Simulation summary

Zr2TiGeO8 (Cmmm), (100) surface, 9.9 Å film | DFT-HSE06 | calculated bandgap energy 2.79 eV
Ba2CrNbO6 (Fm-3m) | LDA+U (remark: not the ground state) | cell volume per atom 12.6 Å³ per atom
Ba3Cu6Si2Ge (C2/m) | DFT-HSE06 | cell volume per atom 22.0 Å³ per atom
NbMo3S4Se4 (#187) | r²SCAN+D3(BJ) | electronic DOS in a window of about ±0.4 eV centered on the Fermi energy 0.212 states/eV per atom
Ge6Si5C (Pm), As substituting for Si (site 2 of 5), 1 in 10 | DFT-PBEsol | electronic DOS in a window of about ±0.4 eV centered on the Fermi energy 0.145 states/eV per atom
Sb6S2Se2Te5 (#12), 2D form, thickness 1 layer | HISS | calculated lowest direct bandgap 1.265 eV
Ge5Si7 (P2), neutral Si vacancy (site 3 of 5), 48-atom cell, Ge-rich | DFT-PBEsol | formation energy E_f 2.81 eV
ordered In0.25Al0.75P0.5As0.5(010) slab (#8), 10.0 Å thick film | DFT-HSE06 | calculated bandgap energy 1.62 eV
RbNaHgF6 (#149), neutral interstitial rubidium, 27 atoms per supercell | DFT-PBEsol (remark: doubtful: the average over energy may be far from the value at the Fermi level itself, and can even change the other way) | electronic DOS in a window of about ±0.4 eV centered on the Fermi energy 0.591 states/eV per atom
CdI2-type SiS2 (#164), selenium incorporated on the sulfur sublattice, 5.56% Se doping | GW (G₀W₀@r²SCAN) | calculated maximum gap around the Fermi energy 2.399 eV | calculated energy gap between occupied and unoccupied states 2.399 eV
ordered Hf0.5Ti0.5MoN2(010) slab (#12), 4.3 Å thick film | DFT-r2SCAN | electron work function 3.39 eV
monoclinic Y2O3(001) slab, 22.5 Å thick film | DFT-PBEsol | ionization potential 2.52 eV
Mn2AlO6(10-10) slab (#162), 8.1 Å thick film | DFT-HSE06 (remark: doubtful) | E_vac − E_CBM 5.94 eV
Pd2AuSn4 (R-3m), neutral Sn vacancy (6-fold site), 28-atom cell | DFT-r2SCAN | average outward movement of the atoms coordinating the defect site 0.077 Å | max. displacement of host atoms 0.143 Å
Co3Ga, film with its surfaces parallel to the (100) planes, ~7 Å thick | v2-sregTM | net magnetization 1.12 μB per atom
ScZn2SbO6 (R3), neutral Sb-on-Sc antisite, 40-atom cell | r²SCAN+D3(BJ)-ATM | calculated maximum gap around the Fermi energy 1.996 eV | calculated energy gap between occupied and unoccupied states 1.996 eV